First-principles data

PdPtSi₂(100) (space group Pmn2₁, no. 31) (slab thickness = 3.5 Å) was studied in PBEsol, where its density of states within about 0.2 eV of the Fermi energy equals 0.640 states/eV per atom.
Within PBEsol, Nb₂Se₃ (space group P2₁/m, no. 11) is found to have a density of states within about 0.2 eV of the Fermi energy of 0.489 states/eV per atom.
Within PBE+D3(BJ), a two-dimensional crystal of MoSnS₄ (space group Cm, no. 8) (layer count 1) is found to have a density of states within about 0.2 eV of the Fermi energy of 0.350 states/eV per atom.
Sc₂YN₃(101̄0) (space group P3̄m1, no. 164) (slab thickness = 8.5 Å) was studied in PBE, where its density of states within about 0.2 eV of the Fermi energy equals 0.368 states/eV per atom.
Within LDA, the (010) surface of Ni2Ge (space group Pnma) (5.7 Å film) is found to have a density of states within about 0.2 eV of the Fermi energy of 0.655 states/eV per atom.
WTa (space group Cmmm, no. 65) was studied in LDA, where its density of states within about 0.2 eV of the Fermi energy equals 0.744 states/eV per atom and its average Fermi velocity equals 6.417 10⁵ m/s.
PtCoGeSi(010) (space group Pmc2₁, no. 26) (slab thickness = 12.1 Å) was studied in r2SCAN+rVV10, where its density of states within about 0.2 eV of the Fermi energy equals 0.322 states/eV per atom.
NaCl-type BiLu(001) (slab thickness = 12.3 Å) was studied in PBEsol, where its density of states within about 0.2 eV of the Fermi energy equals 0.154 states/eV per atom.
Within PBEsol, Co₂FeMn(110) (space group P4mm, no. 99) (slab thickness = 6.9 Å) (remark: doubtful) is found to have a density of states within about 0.2 eV of the Fermi energy of 1.474 states/eV per atom, a spin polarization near the Fermi level of -35.58 % and a maximum spin magnetic moment on a single atom of 3.123 μ_B.
rock salt TiN(001) (slab thickness = 12.6 Å) was studied in AM05, where its density of states within about 0.2 eV of the Fermi energy equals 0.342 states/eV per atom.
Within LDA, PtCo(112̄0) (space group R3̄m, no. 166) (slab thickness = 6.6 Å) is found to have a density of states within about 0.2 eV of the Fermi energy of 1.326 states/eV per atom, a spin polarization near the Fermi level of -59.37 % and a maximum spin magnetic moment on a single atom of 1.920 μ_B.
A (100)-oriented slab of AlMn₂Sb (approximately 10 Å thick, indexed in the ordered unit cell, with Pb on the outermost Sb sites) was studied in r2SCAN, where its density of states within about 0.2 eV of the Fermi energy equals 0.604 states/eV per atom, its spin polarization near the Fermi level equals -41.44 % and its maximum spin magnetic moment on a single atom equals 3.722 μ_B.